{"formula": "rhombohedral Mo4TaTiW2", "sg": "R-3m", "case": "+1% biaxial strain parallel to (0001)", "xc": "EAM (force field)", "mean atomic volume [A^3/atom]": 16}
{"formula": "Co6PtNi", "sg": "P-6m2", "xc": "DFT (PBEsol)", "net magnetization [μ_B/atom]": 1.4}
{"formula": "tetragonal C2GaInMn6", "sg": "P4/mmm", "xc": "WC", "net magnetization [μ_B/atom]": 1.0}
{"formula": "cubic Al3InN4", "sg": "Pm-3m", "xc": "SCAN", "average electron effective mass [m_e]": 0.36}